| Crystal | Space group | Case | Theory | Remark | Result |
|---|---|---|---|---|---|
| SiO2 on strained Si0.75Ge0.25(001), lattice-matched in-plane to Si | - | Si dangling bond (backed by two Si and one Ge, a centre of the Pb family) near the interface, 0.9 Å into the Si0.75Ge0.25 from interface 1, total charge 0, reaction: Si• + HF → Si-F + H | HSE06 | one path at one site in one model; the released atom ends up bonded, not free; not checked against measurements | forward energy barrier 1.50 eV |
| SiCl3CH2CHCH2(a) → CH2CHCH2(a) + SiCl3(a), CoSi2(110), Co/Si termination | - | - | rev-vdW-DF2 | this method missed its lab check; only an estimate, as no saddle converged | Ea from the adsorbed reactant 1.04 eV; Ea,app (from the gas-phase reactant) -0.35 eV |
| rhombohedral LAO | No. 167 | F_i diffusion, path: the lowest for long-range travel, charge -1 | r²SCAN | not checked against measurements | diffusion energy barrier 0.73 eV |
| aqueous-phase [Zn(C7H6N2)(OH)(H2O)2]+ | - | tetrahedral, singlet, ligand bound by 1 ring N, protonated at ring N; ligand, in any protonation state: benzimidazole | ωB97M-V/SMD//B3LYP-D4 with no outer waters | - | Zn–N(ring) WBI 0.20; bond order between zinc and coordinated OH⁻ from Wiberg analysis 0.27; Zn–O(water) Wiberg bond order 0.11 |
| amorphous InGaZnO4 | - | Ga atom (bonded to 5 O; to 4 O without the defect; 3.93 Å from the defect) at interstitial H (charge -1; as a hydroxyl; nearest metals Zn at 2.4 Å, In at 2.6 Å, In at 2.6 Å, Zn at 2.8 Å and In at 3.2 Å) | r²SCAN | such values missed their lab check; a learned potential made the glass; it may ionize in a larger cell; metals trap two of the electrons, and in HSE06 such forms are almost never as stable as charge +1; includes a lasting rearrangement of the glass; the sign means little, as η is near 1 | C_Q(⁷¹Ga) -17.2 MHz; asymmetry parameter η of the electric field gradient tensor 0.93 |
| amorphous SiO2 with 4.1 OH per 100 Å² of surface | - | tricarbonyl(trimethylenemethane)ruthenium adsorbed on a full inhibitor layer of trimethoxy(phenyl)silane (bound by SiPh(OMe)3 + H* → SiC8H11O2* + CH4O; 2.1 per nm²), 1.45 nm² cell, gas at 10 Pa | transition-state theory on ωB97M-V//r2SCAN+rVV10 | not checked against measurements; one patch of a glass that a learned potential made; the slab has a lower form; with estimated vibrations | log10(θ) at adsorption-desorption equilibrium for the intact molecule, 250 °C, reactions ignored -7.4 |
| CH4 adsorbed on Ru(0001) with a precoverage of 6.9 CH3 nm⁻² | - | 1.02 nm² cell | rev-vdW-DF2 | this method missed its lab check on clean surfaces | adsorption energy (negative values indicate binding) -0.16 eV; change in E_ads with respect to the pristine surface (positive = less strongly bound) -0.03 eV |
| β-Si3N4(0001) surface terminated with 6.0 Si-H and 6.0 NH groups per nm² | - | reaction N-H* + SiMe3(NMe2) → N-SiMe3* + HNMe2 (SiMe3(NMe2) = (dimethylamino)trimethylsilane), 1.50 nm² cell, gas at 10 Pa | transition-state theory on optB88-vdW//r2SCAN+rVV10 | r2SCAN+rVV10 missed its lab check on sticking probabilities | decadic logarithm of the rate coefficient in s⁻¹ for reaction out of the adsorbed state at 250 °C -12.5 |